DFT results

Sr2ZnSi2O7 (strontium zinc silicate) (P-42_1m) was studied in r2SCAN meta-GGA, where its distance to the convex hull equals 0.0 meV/atom, its cohesion energy equals 5.88 eV/atom and its theoretical density equals 4.10 g/cm^3.

Cs2AgVSe4 (Fddd) was studied in r2SCAN+rVV10, where its calculated smallest valence-to-conduction band separation at the same k-point equals 1.51 eV.